Formula & Symmetry & Functional & Result & experiment \\
\hline
hcp Pr & P6$_{3}$/mmc, No. 194 & r2SCAN & bulk elastic modulus 22 GPa & Pr (hexagonal, P63/mmc): bulk modulus = 30.57 GPa \\
F$_{6}$KRh & R-3m, No. 166 & HSE06 & theoretical E$_{g}$ 2.05 eV & - \\